[RPBE + transition-state theory with r²SCAN vibrations] orthorhombic HfSi (Pnma), at stoichiometry (remark: the same calculation in r2SCAN missed its lab check on diffusion in compounds; a lower path may exist): -d ln D/d(1/kBT) at 300 °C, D being the net-transport (not tracer) diffusivity of Si along a = 5.29 eV, log₁₀ of the a-axis Si diffusivity for net mass transport (not the tracer diffusivity) in cm²/s at 100 °C = -70.7, log₁₀ of the a-axis Si diffusivity for net mass transport (not the tracer diffusivity) in cm²/s at 300 °C = -45.9, log₁₀ of the a-axis Si diffusivity for net mass transport (not the tracer diffusivity) in cm²/s at 400 °C = -39.0
[DFT (LDA)] N-doped Pca2₁ ZrO2 with N substituting on 3.12% of the anion sublattice and compensating O vacancies on 1.56% of O sites, epitaxial (001) film, 0% in-plane biaxial strain, Zr32O61N2 supercell, single domain, 1 = long axis, 3 = direction of P with fluorite as reference (remark: not checked against measurements): effective thin-film piezoelectric coefficient d33,f (substrate-clamped, along the surface normal) = -3.59 pm/V
[scalar-relativistic r²SCAN] isolated neutral Pd–Xe atom pair, lowest electronic state found, relative to the separated-atom limit (remark: not checked against measurements): interatomic potential at 0.35 Å = 9181.7 eV, interatomic potential at 0.4 Å = 6371.5 eV, interatomic potential at 0.45 Å = 4618.1 eV, interatomic potential at 0.5 Å = 3430.8 eV, interatomic potential at 0.6 Å = 1946.7 eV, interatomic potential at 0.7 Å = 1129.1 eV
[DFT-HSE06] HfZrO4 (Pc), B migration by the interstitial mechanism, an ordered alloy, path: the lowest for long-range travel along one line, charge +3 (remark: a rival form or path lies close; not checked against measurements): lowest principal value of the migration dipole tensor, P_saddle − ⟨P_ground⟩ with the ground state averaged over its orientations (positive when it dilates the lattice) = -8.3 eV, middle principal value of the elastic dipole difference between the transition state and the orientational average of the ground state, positive for expansion = -1.6 eV, largest principal value of the saddle-point elastic dipole tensor relative to the orientationally averaged ground-state dipole tensor (positive for lattice expansion) = 5.8 eV